Calculated properties

cubic NaMoO3 in Pm-3m was studied in r2SCAN, where its density equals 4.80 g/cm³, its energy above competing phases equals 12 meV/atom, its cohesive energy equals 5.23 eV/atom and its states at Fermi level equals 0.21 per eV per atom.
Within r2SCAN, orthorhombic LaSiH in Cmcm is found to have a density of 5.10 g/cm³ and a states at Fermi level of 0.15 per eV per atom.
tetragonal K2ZrMoN4 in I-4 was studied in r2SCAN, where its density equals 3.60 g/cm³, its energy above competing phases equals 19 meV/atom and its cohesive energy equals 4.94 eV/atom.
delta-TiH2 in Fm-3m was studied in r2SCAN, where its density equals 3.88 g/cm³, its energy above competing phases equals -64 meV/atom, its cohesive energy equals 3.66 eV/atom and its states at Fermi level equals 0.50 per eV per atom. When it is measured, the density is 3.75 g/cm³ (fcc). When TiH2 (phase not stated) is measured, the cohesive energy is 3.59 eV per atom.
LiSbO3 in Pnna was studied in r2SCAN, where its density equals 5.42 g/cm³, its energy above competing phases equals -51 meV/atom and its cohesive energy equals 4.38 eV/atom.
Within PBEsol, rhombohedral Th2PPo in R-3m is found to have a density of 10.33 g/cm³ and a states at Fermi level of 0.74 per eV per atom.
Li5TiN3 in Imm2 was studied in r2SCAN+D4, where its density equals 2.47 g/cm³ and its energy above competing phases equals -104 meV/atom. Experimentally, Li5TiN3 (cubic, Ia-3) has a density of 2.42 g/cm³ (X-ray).
Within r2SCAN, SrCa5Se in R3m is found to have a density of 2.14 g/cm³ and a cohesive energy of 2.69 eV/atom.
Within r2SCAN, rhombohedral HfZrO2Se2 in R3m is found to have a density of 6.87 g/cm³, an energy above competing phases of 91 meV/atom and a cohesive energy of 6.40 eV/atom.
orthorhombic ZrOSe in Pnma was studied in r2SCAN, where its density equals 5.58 g/cm³, its energy above competing phases equals 40 meV/atom and its cohesive energy equals 6.31 eV/atom.
ThCo2B6 in Immm was studied in r2SCAN, where its density equals 8.34 g/cm³, its energy above competing phases equals 95 meV/atom, its cohesive energy equals 6.28 eV/atom and its states at Fermi level equals 0.35 per eV per atom.
Within r2SCAN, Cu2MnSb in R-3m is found to have a density of 7.93 g/cm³, an energy above competing phases of 270 meV/atom, a cohesive energy of 3.24 eV/atom and a states at Fermi level of 0.39 per eV per atom.